{"formula": "vacancy-ordered double perovskite cesium hexachloroplumbate(IV)", "xc": "DFT-PBEsol", "modulus of rigidity (Hill average) [GPa]": 5.86, "E_VRH [GPa]": 14.94, "single-crystal elastic constant C11 [GPa]": 16.69, "single-crystal elastic constant C12 [GPa]": 8.13, "single-crystal elastic constant C44 [GPa]": 7.24}
{"formula": "AlIn5NP5", "sg": "Cm", "xc": "DFT-PBEsol", "modulus of rigidity (Hill average) [GPa]": 34.26, "E_VRH [GPa]": 89.28, "Poisson's ratio (Voigt–Reuss–Hill average)": 0.303, "Vickers hardness H_V from an empirical formula [GPa]": 5.173, "longitudinal acoustic velocity (polycrystalline average) [km s⁻¹]": 5.078, "polycrystalline transverse sound velocity [km s⁻¹]": 2.700}
{"formula": "InWV2", "sg": "P4/mmm", "xc": "DFT-HSE06", "modulus of rigidity (Hill average) [GPa]": 83.83, "E_VRH [GPa]": 213.8, "single-crystal elastic constant C11 [GPa]": 226.3, "single-crystal elastic constant C12 [GPa]": 145.8, "single-crystal elastic constant C13 [GPa]": 107.2, "single-crystal elastic constant C33 [GPa]": 255.2}
{"formula": "Sc6AlFeO2", "sg": "Fm-3m", "xc": "MACE-MPA-0 (machine-learned potential)", "modulus of rigidity (Hill average) [GPa]": 48.79, "E_VRH [GPa]": 121.8, "largest normal-mode wavenumber at the simulation cell's Brillouin-zone center [cm-1]": 369.2, "Poisson's ratio (Voigt–Reuss–Hill average)": 0.248, "longitudinal acoustic velocity (polycrystalline average) [km s⁻¹]": 6.258, "polycrystalline transverse sound velocity [km s⁻¹]": 3.621}